When a neutral Pb vacancy in Pb5Zr2Ti3O15 (space group Cm) is calculated with DFT-r2SCAN, the net magnetic moment of the vacancy supercell relative to the pristine supercell is 0.00 μ_B. We ran DFT-r2SCAN on CaPtZn2 (space group #62) and found that its calculated density is 7.99 g cm⁻³, its decomposition energy (negative if stable) is 2 meV atom⁻¹, its crystal binding energy relative to isolated atoms is 3.36 eV/atom and its N(EF) is 0.44 per eV per atom. When willemite-type Zn2GeO4 is calculated with DFT-r2SCAN (remark: with most of the surface rearranged), the particle elongation (Gibbs–Wulff construction) is 1.175, the particle flatness (Wulff model) is 1, the dominant facet family's share of the equilibrium crystal shape (ECS) area is 38 %, the area-weighted mean surface energy from the Wulff construction is 1.08 J/m^2, the 5 nm particle formation energy is -1.631 eV/atom and the particle sphericity from the Wulff construction is 0.94. When Sc6Mg2C (space group #225) is calculated with DFT-r2SCAN, the calculated density is 2.78 g cm⁻³, the decomposition energy (negative if stable) is 0 meV atom⁻¹, the crystal binding energy relative to isolated atoms is 4.14 eV/atom and the N(EF) is 0.88 per eV per atom. When the (001) surface of YIr2Si2 (space group I4/mmm) is calculated with RPA, on RPBE's structures, the CO adsorption energy (RPA) is -1.11 eV. We ran r2SCAN+rVV10 on zinc blende BeTe (remark: no self-trapped carrier was found) and found that its self-trapped hole (STH) binding energy is 0.00 eV. When Sr8As5I (space group #82) is calculated with G0W0 with spin-orbit coupling, the calculated band-gap energy is 2.4 eV. We ran DFT-PBEsol on the Pr2Co2Al(001) surface (space group #71) (no spin) and found that its vacuum work function is 2.4 eV. We ran r2SCAN+rVV10 on UIrSi (space group Pnma) and found that its rigidity modulus is 63 GPa and its Young's modulus (Y) is 168 GPa. When MoOsBe (space group #62) is calculated with DFT-r2SCAN, the bulk modulus B is 283 GPa. We ran DFT-r2SCAN on the neutral Ba vacancy (V_{Ba}) in BaPO3F (space group #14) (Ba-rich) and found that its energy of formation is 12.1 eV. We ran DFT-r2SCAN on the HoNiGa2(170) surface (space group #63) (no spin) and found that its surface energy per unit area is 1.5 J/m^2.